DFT results

tungsten niobium vanadium telluride (W2NbVTe8) (space group No. 44) by DFT (r2SCAN) (remark: doubtful: it includes the strain energy of another functional's geometry) -> E_mix (ref. WVTe4 and WNbTe4, both P-6m2) -5.607 meV/atom